According to r2SCAN, BaNi5Ga3 (space group P63/mmc) has a net magnetic moment of 0.00 μB/atom.
At the PBEsol level, Sc4SnSe3 (space group I4/mmm) shows a shear modulus of 47 GPa and a Young's modulus of 118 GPa.
At the HSE06+D3 level, BaAgCuTe2 (space group P3m1) shows a volume of 27.8 Å³/atom.
At the r2SCAN+rVV10 level, a (0001)-oriented CsTa(PO4)2 surface (space group P-3) (atoms: as cut) shows a semilocal ionisation energy of 5.01 eV and a semilocal electron affinity of 0.78 eV.